We ran LDA on rock-salt MgO with 8 Sr for Mg in 16 formula units (one quasi-random cell, stress-free, space group P1, pseudocubic axes a ≤ b ≤ c) (remark: the same calculation in r2SCAN+rVV10 missed its lab check) and found that its soft-mode fraction of the ionic dielectric constant along b is 0.13.